{"formula": "ScVAlAs", "sg": "Pmn21", "xc": "MACE-MPA-0 (machine-learned potential)", "remark": "without LO-TO splitting", "top optical phonon [cm-1]": 321}
{"formula": "Na2LiCo3O6", "sg": "C2/m", "xc": "DFT-PBE", "remark": "without LO-TO splitting", "top optical phonon [cm-1]": 579}
{"formula": "WSiC2", "sg": "R3m", "xc": "PET-OMAD-S (machine-learned potential)", "remark": "without LO-TO splitting", "top optical phonon [cm-1]": 773}
{"formula": "BiSbSeTe2", "sg": "R3m", "xc": "PBE+D3(BJ)", "remark": "without LO-TO splitting", "top optical phonon [cm-1]": 165}